Simulation summary

- Pb3HfZrTiO9 in Cm: WC (remark: doubtful: it includes the strain energy of another functional's geometry) formation energy from the elements -2.47 eV/atom
- InGaSeTe in #160: MACE-MPA-0+D3(BJ) (machine-learned potential) formation energy from the elements -0.39 eV/atom
- GePb3C3Sn in #8: PET-OMAD-S (machine-learned potential) formation energy from the elements 1.14 eV/atom
- ordered InTe0.5Se0.5 in #156, isolated sheet, 1 layer: rev-vdW-DF2 formation energy from the elements -0.32 eV/atom
- SnPt2S2Se4 in #5: r²SCAN (remark: doubtful: it includes the strain energy of another functional's geometry) formation energy from the elements -0.48 eV/atom
- Sc2TaNbO8 in #3: GGA-PBE formation energy from the elements -3.13 eV/atom
- Cd6ZnHgSe8 in #1: GGA-PBEsol formation energy from the elements -0.52 eV/atom
- SnGeSi4 in #20: r²SCAN formation energy from the elements 0.09 eV/atom
- hexagonal Laves phase CaMg2: PBEsol+D3(BJ) (remark: doubtful: it includes the strain energy of another functional's geometry) formation energy from the elements -0.11 eV/atom [expt.: formation enthalpy -0.139 eV/atom (Laves phase, 298 K, Sn solution calorimetry)]
- LiAlH4 in #215: DFT-LDA (remark: doubtful: it includes the strain energy of another functional's geometry) formation energy from the elements -0.17 eV/atom [expt.: LiAlH4 (P21/c): formation enthalpy -28.5 kcal/mol (298 K)]
- Na10In2Se3S5 in P1: vdW-DF-cx formation energy from the elements -1.16 eV/atom
- RuRhCoAl3 in #38: r²SCAN formation energy from the elements -0.83 eV/atom